Simulation summary

compound; symmetry; system; theory; result; measured
Ca1 Cr2 S4; P2/m; ferromagnetic alignment; SOGGA11-X; maximum atom-resolved spin moment 3.083 Bohr magnetons; -
Fe6 Ge6 Mn1; Immm; -; MACE-MPA-0 (machine-learned potential); bulk elastic modulus 126 GPa; -
Al2 Cu2 S6 Zn1; P1; -; PET-OMat-S (machine-learned potential); atomic volume 20.2 Å³ per atom; -
La5 Os1 Se4; I4/m; -; rMS-RPBEl; electronic density of states near the Fermi level (within about 0.2 eV) 0.824 states/eV per atom; -
H1 Li3 Se1; Pm-3m; +1% biaxial strain in (111), no Poisson relaxation; r²SCAN; "strain energy 0.453 meV atom⁻¹; average in-plane stress (tensile positive) 0.880 GPa"; -
Ca1 Mg1 Rb2 Sb2; P-4m2; -; optB88-vdW; "hole conductivity effective mass (directional harmonic mean) 0.832 m0; Voigt–Reuss–Hill shear modulus 10.75 GPa; E_VRH 27.73 GPa; elastic stiffness coefficient c11 44.13 GPa; elastic stiffness coefficient c12 11.05 GPa"; -
Mn3Fe3PdNi; Cmcm; at 3 GPa; PBEsol; "electronic density of states near the Fermi level (within about 0.4 eV) 1.148 states/eV per atom; spin polarization around the Fermi energy 15.14 %; maximum atom-resolved spin moment 2.881 Bohr magnetons"; -
C6H2Br2N2O; P212121; at 4 gigapascals; OFR2; electron effective mass 3.40 m0; -
Cd1 In1 Sb1 Te1; R3m; -; PBEsol0; calculated electronic band gap 1.50 eV; -
sodium selenate (Na2SeO4); Cmcm; +1.5% uniaxial strain parallel to [010]; r²SCAN; electron effective mass 0.56 m0; -
half-Heusler HfNiSn; F-43m; -; PBEsol; "Hill-averaged Poisson ratio 0.248; polycrystalline longitudinal sound velocity 4.840 km/s; transverse elastic wave velocity in the polycrystal 2.801 km/s; Debye temperature derived from elastic moduli 351.1 K"; Poisson's ratio 0.223 (half-Heusler, polycrystal, hot-pressed)
V2Ni3Pd3; Fmmm; on the lattice of V2Pd3Au3; PBEsol; bulk elastic modulus 64 GPa; -